Calculated properties

CH3(ads) on Si-terminated t-MoSi2(112) (Mo precoverage = 19.4 nm⁻²), 1.24 nm² surface supercell
functional: rev-vdW-DF2
remark: the surface itself rearranges; the layer rearranges into a lower form than its reference
shortest bond from adsorbate C to surface Mo: 2.22 Å
shortest bond from adsorbate H to surface Mo: 2.15 Å
longest C-H bond length within the adsorbate: 1.13 Å

CH2OH on Mo(110) with 10.7 preadsorbed O atoms per nm², 1.12 nm² surface supercell
functional: rev-vdW-DF2
remark: the layer has a lower arrangement that the search missed
shortest bond from adsorbate C to surface Mo: 2.21 Å
shortest bond from adsorbate O to surface Mo: 2.30 Å
C-H bond length within the adsorbate: 1.10 Å
C-O bond length within the adsorbate: 1.49 Å
O-H bond length within the adsorbate: 0.98 Å